DFT results

compound  symmetry  expt.  functional  result
monoclinic Mn$_{3}$Ge$_{2}$O$_{10}$  #12  -  r²SCAN  calculated minimum direct band gap 2.01 eV
orthorhombic Bi$_{2}$CoIrSe$_{2}$  #19  -  HSE  calculated minimum direct band gap 0.99 eV
monoclinic LiSr$_{3}$GaAs$_{2}$S$_{2}$  #10  -  HSE  calculated minimum direct band gap 1.20 eV; calculated fundamental gap including spin–orbit effects 1.15 eV
cubic lanthanum sesquioxide  #206  La2O3 (C-form, Ia-3): optical gap = 5.6 eV (film, onset of strong absorption, UV absorption edge)  HSE  calculated minimum direct band gap 5.09 eV; calculated fundamental gap including spin–orbit effects 4.91 eV
monoclinic ordered LiCaSb$_{0.75}$As$_{0.25}$  #6  -  HSE  calculated minimum direct band gap 1.36 eV; calculated fundamental gap including spin–orbit effects 1.21 eV
monoclinic V$_{13}$O$_{33}$  #8  -  r²SCAN+U  calculated minimum direct band gap 1.12 eV
orthorhombic Li$_{2}$CdSiTe$_{4}$  #31  -  HSE06+D3  calculated minimum direct band gap 2.33 eV; calculated fundamental gap including spin–orbit effects 2.01 eV; mass density 4.85 g/cm3; signed distance to the hull of all other phases (positive above) 17 meV per atom
monoclinic Ag$_{2}$CoGeO$_{4}$  #7  -  r²SCAN+U  calculated minimum direct band gap 0.57 eV